RbK2GaSb2 in #72 / r2SCAN+rVV10 / V/N: 38.6 Å³ per atom
CaPd4Zn8 in #139 / r2SCAN meta-GGA / shear modulus: 36.0 GPa / elastic modulus (E): 97.2 GPa / ν: 0.35 / volumetric mass density: 7.99 g/cm³ / bulk modulus B: 109 GPa / A_U: 1.5
Na3AgF7 in #8 / r2SCAN meta-GGA / shortest Ag–F distance: 1.93 Å / shortest Na–F distance: 2.12 Å
Cs2NaTl3Cl6 in #12 / r2SCAN+rVV10 / average Bader charge of Cs: 0.85 e / average Bader charge of Na: 0.89 e / average Bader charge of Tl: 0.72 e / average Bader charge of Cl: -0.79 e
MnCoCuGa in #216 / r2SCAN meta-GGA / average Bader charge of Mn: 0.57 e / average Bader charge of Co: -0.29 e / average Bader charge of Cu: -0.38 e / average Bader charge of Ga: 0.09 e
C14H26AuF6N10Ni2O4P in #2 / r2SCAN+rVV10 / average Bader charge of Ni: 1.25 e / average Bader charge of Au: 0.90 e / average Bader charge of C: 0.70 e / average Bader charge of P: 4.00 e / average Bader charge of O: -1.24 e / average Bader charge of N: -1.22 e
Ca3O2(AsO4) in #36 / r2SCAN meta-GGA / elastic tensor component C44: 42.1 GPa / elastic tensor component C55: 46.5 GPa / elastic tensor component C66: 19.6 GPa
C15H16AlN3O in #2 / HSE06 hybrid DFT / theoretical band gap: 3.02 eV
ordered Rb0.5K0.5OH in #87 / r2SCAN meta-GGA / hole eff. mass (ab plane): 11 m0 / effective hole mass along the crystallographic c axis: 19 m0
Nb13W3 in #38 / r2SCAN meta-GGA / unscreened intraband plasma energy: 7.49 eV / lowest of the three principal unscreened plasma energies: 7.41 eV / lowest volume plasmon energy E_p: 10.47 eV / localised surface plasmon Q factor (−ε_1/ε_2) for 633 nm light: 0.11 / solar absorptance of an opaque sample: 32 % / daylight transmission at 10 nm thickness: 20 %
Ba2Pd4InSn3 in #115 / r2SCAN meta-GGA / volume-normalized absorption cross section of a small nanosphere in water (400–700 nm): 35 μm²/μm³ / volume-normalized absorption cross section of a small nanosphere in water (700–1350 nm): 5.2 μm²/μm³
NaCeTi2O6 in #31 / r2SCAN+U shifted to the HSE06 gap / index of refraction along a at a wavelength of 589 nm: 2.56 / index of refraction along b at a wavelength of 589 nm: 2.54 / refractive index at 589 nm for light polarized along c: 2.49
ordered Ba0.5Sr0.25Ca0.25Te in #10 / r2SCAN+rVV10 shifted to the HSE06 gap / n(0): 2.37 / electronic part of the relative permittivity (ε_el): 5.61 / refractive index at 589 nm: 2.57 / zero-frequency electronic birefringence Δn(0): 0.010 / optical anisotropy Δn (589 nm): 0.020 / optical absorption edge at 1 μm⁻¹ (direct transitions only): 2.85 eV
SrPdSn in Pnma / r2SCAN meta-GGA / bulk elastic modulus: 63 GPa
Cs4CeY3S8 in #166 / r2SCAN+rVV10 / average QTAIM atomic volume of Cs: 35.5 Å³ / average QTAIM atomic volume of Ce: 20.3 Å³ / average QTAIM atomic volume of Y: 14.8 Å³ / average QTAIM atomic volume of S: 32.9 Å³
ordered LaNi2Sn0.5Ge1.5 in #115 / r2SCAN meta-GGA / real dielectric function ε_1(633 nm): -0.85 / imaginary part of the relative permittivity at 633 nm: 14
Sr8Bi5As in #82 / r2SCAN+rVV10 / V/N: 35.6 Å³ per atom
Pt4Cu7 in #2 / r2SCAN meta-GGA / theoretical electronic band gap E_g with SOC included: 0.00 eV
ordered BaHf0.5Zr0.5N2 in #99 / r2SCAN meta-GGA / shear modulus: 43.9 GPa / elastic modulus (E): 116 GPa / ν: 0.32 / volumetric mass density: 6.89 g/cm³ / bulk modulus B: 107 GPa / A_U: 1.5
ScWMo in Imma / r2SCAN meta-GGA / 450 nm reflectance: 62 % / 550 nm reflectance: 66 % / 633 nm reflectance: 62 % / 650 nm reflectance: 61 %
Pd8Ga2Se in C2/m / r2SCAN meta-GGA / V/N: 15.3 Å³ per atom
BaAgGa in P213 / r2SCAN meta-GGA / V_zz(Ga): 6.41 ×10²¹ V/m² / EFG asymmetry parameter η at the Ga site: 0.00 / absolute value of eQV_zz/h at the gallium nucleus: 26.5 MHz / highest-frequency Ga NQR line: 13.3 MHz
KAgZrSeS2 in #11 / r2SCAN meta-GGA / shortest Ag–S distance: 2.49 Å / shortest Zr–S distance: 2.61 Å / shortest Zr–Se distance: 2.66 Å / shortest K–S distance: 3.20 Å
YRhPd4 in #65 / r2SCAN meta-GGA / maximum ρλ over the transport axes: 15.1 ×10⁻¹⁶ Ω m²